Calculated properties

Pt4Cu5 [I4/mmm], (001) surface, 7.6 Å film | WC | electronic density of states near the Fermi level (within about 0.2 eV): 0.942 states/eV per atom
Si3CSn2 [Cm] | LDA | electronic density of states near the Fermi level (within about 0.2 eV): 0.082 states/eV per atom
In5P2Sb3 [Immm, no. 71] | HSE06 | electronic density of states near the Fermi level (within about 0.2 eV): 0.432 states/eV per atom
Pt2Pd3Cu [P4/mmm, no. 123] | TASK | electronic density of states near the Fermi level (within about 0.2 eV): 1.396 states/eV per atom
(001)-oriented ZrPtGa2 surface [Pnma, no. 62], 4.9 Å thick film | r²SCAN+SOC | electronic density of states near the Fermi level (within about 0.2 eV): 0.505 states/eV per atom
(100)-oriented RuCo2Ni2 surface [C2/m, no. 12], 3.6 Å thick film | HISS | electronic density of states near the Fermi level (within about 0.2 eV): 0.315 states/eV per atom | spin polarization near EF: -21.47 % | maximum site-projected spin moment: 2.121 Bohr magnetons
(100)-oriented Cr2As surface [P4/nmm, no. 129], 10.5 Å thick film | MS0 (remark: doubtful) | electronic density of states near the Fermi level (within about 0.2 eV): 0.467 states/eV per atom | spin polarization near EF: -14.95 % | maximum site-projected spin moment: 3.518 Bohr magnetons
CuGePS [R3m] | SOGGA | electronic density of states near the Fermi level (within about 0.2 eV): 0.078 states/eV per atom
C54 TiGe2 | LDA | electronic density of states near the Fermi level (within about 0.2 eV): 0.364 states/eV per atom
(10-11)-oriented BaMg3 surface [P63/mmc, no. 194], 8.2 Å thick film | HSE06 (remark: doubtful) | electronic density of states near the Fermi level (within about 0.2 eV): 0.797 states/eV per atom
MgZr2N [R3m], (11-20) surface, 8.2 Å film | r²SCAN+rVV10 | electronic density of states near the Fermi level (within about 0.2 eV): 0.747 states/eV per atom
(001)-oriented Ir2NiO6 surface [P42/mnm, no. 136], 13.9 Å thick film | r2SCAN | electronic density of states near the Fermi level (within about 0.2 eV): 0.286 states/eV per atom | spin polarization near EF: 14.33 % | maximum site-projected spin moment: 1.542 Bohr magnetons
(0001)-oriented Ag3Zn3Al surface [P63/m, no. 176], 11.1 Å thick film | r2SCAN (remark: doubtful) | electronic density of states near the Fermi level (within about 0.2 eV): 0.227 states/eV per atom
(110)-oriented Nb2CrRu surface [P4/mmm, no. 123], 4.4 Å thick film | mBEEF | electronic density of states near the Fermi level (within about 0.2 eV): 0.982 states/eV per atom | spin polarization near EF: -29.71 % | maximum site-projected spin moment: 2.631 Bohr magnetons
(100)-oriented CaMnFeGe2 surface [I-4m2, no. 119], 3.9 Å thick film | r²SCAN+SOC | electronic density of states near the Fermi level (within about 0.2 eV): 0.500 states/eV per atom | maximum site-projected spin moment: 3.456 Bohr magnetons | maximum absolute m_orb over all atomic sites: 0.038 Bohr magnetons
(010)-oriented Sr2ZnGa2 surface [C2/m, no. 12], 4.7 Å thick film | r2SCAN | electronic density of states near the Fermi level (within about 0.2 eV): 0.582 states/eV per atom
(11-20)-oriented ScAuSi surface [P-6m2, no. 187], 8.4 Å thick film | v2-sregTM | electronic density of states near the Fermi level (within about 0.2 eV): 0.546 states/eV per atom
(110)-oriented Rh7In3 surface [C2/m, no. 12], 7.7 Å thick film | r²SCAN+D3(BJ)+SOC | electronic density of states near the Fermi level (within about 0.2 eV): 1.014 states/eV per atom
MoNi2, (001) film, about 11 Å thick, with Co for the outermost Ni | PBEsol | electronic density of states near the Fermi level (within about 0.2 eV): 1.300 states/eV per atom | spin polarization near EF: -20.81 % | maximum site-projected spin moment: 0.848 Bohr magnetons
CaScTiPt2 [I-4m2] | PBEsol | electronic density of states near the Fermi level (within about 0.2 eV): 0.848 states/eV per atom | shear modulus (VRH average): 30.06 GPa | Hill Young's modulus EH: 82.53 GPa | C11: 137.3 GPa | C12: 89.13 GPa | C13: 91.96 GPa
(010)-oriented FeAl surface [Imma, no. 74], 8.0 Å thick film | r²SCAN+rVV10 | electronic density of states near the Fermi level (within about 0.2 eV): 0.546 states/eV per atom | spin polarization near EF: -39.78 % | maximum site-projected spin moment: 2.785 Bohr magnetons
(101)-oriented YCu4Al2 surface [I4/mmm, no. 139], 11.9 Å thick film | LDA | electronic density of states near the Fermi level (within about 0.2 eV): 0.351 states/eV per atom
(001)-oriented EuIrSn2 surface [Cmcm, no. 63], 7.5 Å thick film | PBEsol (remark: doubtful) | electronic density of states near the Fermi level (within about 0.2 eV): 1.252 states/eV per atom
Nb2MoSe6 [C2/m, no. 12] | r2SCAN (remark: doubtful: the k-mesh, or the interpolation on it, may be too coarse) | electronic density of states near the Fermi level (within about 0.2 eV): 0.285 states/eV per atom
RhCo2NiAl4 [R-3m], (10-10) surface, 4.7 Å film | PBEsol (remark: doubtful) | electronic density of states near the Fermi level (within about 0.2 eV): 0.701 states/eV per atom | spin polarization near EF: 1.51 % | maximum site-projected spin moment: 1.000 Bohr magnetons
(100)-oriented Y3AsS2 surface [Immm, no. 71], 3.9 Å thick film | r²SCAN+rVV10 | electronic density of states near the Fermi level (within about 0.2 eV): 0.857 states/eV per atom
Ti5Sb3, (101)-oriented slab, roughly 7 angstroms thick | HSE06 | electronic density of states near the Fermi level (within about 0.2 eV): 0.508 states/eV per atom
Zr4PtCu, (100)-oriented slab, about 10 Å thick, with hafnium in place of the outermost zirconium | r2SCAN | electronic density of states near the Fermi level (within about 0.2 eV): 1.010 states/eV per atom
(010)-oriented Mg6InGa5 surface [C2/m, no. 12], 6.4 Å thick film | HSEsol | electronic density of states near the Fermi level (within about 0.2 eV): 0.399 states/eV per atom
(110)-oriented Ti3In surface [Fm-3m, no. 225], 4.6 Å thick film | r2SCAN (remark: doubtful: the cells may differ in a second way, such as a distortion that only some of them made, so their differences needn't come from the stated change) | electronic density of states near the Fermi level (within about 0.2 eV): 0.967 states/eV per atom | spin polarization near EF: 20.37 % | maximum site-projected spin moment: 1.131 Bohr magnetons
(100)-oriented Fe3Al2B2 surface [Cmmm, no. 65], 7.2 Å thick film | HSE06 | electronic density of states near the Fermi level (within about 0.2 eV): 0.227 states/eV per atom | spin polarization near EF: -2.37 % | maximum site-projected spin moment: 2.897 Bohr magnetons
Mn2CoSn [F-43m], (110) surface, 6.3 Å film | HSE06 | electronic density of states near the Fermi level (within about 0.2 eV): 0.193 states/eV per atom | maximum site-projected spin moment: 4.179 Bohr magnetons